| compound | case | method | remark | ΔG°(25 °C) [kJ/mol] |
|---|---|---|---|---|
| aqueous conversion of [Cd(C2H3O2)(OH)(H2O)3] (distorted trigonal bipyramidal, singlet, ligand bound by 1 carboxyl O) to [Cd(C2H3O2)(OH)(H2O)2] (trigonal bipyramidal, singlet, ligand bound by 2 carboxyl O) | balanced by liquid water; ligand, in any protonation state: acetate | LC-ωPBE-D3(BJ)/SMD//B3LYP-D4 with no outer waters | not checked against measurements | -8.7 |